With r2SCAN with spin–orbit coupling, we obtain for Ba2MnO6Ta (I4/mmm) an orbital moments (spins along c, Mn) of -0.030 μB and an orbital moments (spins along [1 −1 0], Mn) of -0.004 μB. With r2SCAN with spin–orbit coupling, we obtain for Cu2NiPt3 (P4/mmm) an orbital moments (spins along c, Ni) of 0.050 μB and an orbital moments (spins along a, Ni) of 0.006 μB. With r2SCAN with spin–orbit coupling, we obtain for Co2CuNb (P4/mmm) an orbital moments (spins along c, Co) of 0.036 μB and an orbital moments (spins along a, Co) of 0.037 μB. Calculations on MnTe (Pnma) with r2SCAN with spin–orbit coupling yield an orbital moments (spins along c, Mn) of 0.036 μB and an orbital moments (spins along b, Mn) of 0.027 μB.